Calculated properties

Q: What does BEEF-vdW give for CaAg2 in Imma, No. 74 (-1.5% (010) biaxial strain)?
A: The calculated band gap is 0.00 eV.

Q: What does BEEF-vdW give for Nb3Se2 in R-3m, No. 166?
A: The calculated band gap is 0.00 eV.

Q: What does r2SCAN+rVV10 give for LiPdAl2 in Fm-3m?
A: The density of states within about 0.2 eV of the Fermi level is 0.216 states/eV per atom and the mean Fermi velocity is 11.07 10⁵ m/s.

Task: estimate the LDA+SOC result for Zr3Mo in Imma, No. 74.
Answer: density of states within about 0.4 eV of the Fermi level 1.291 states/eV per atom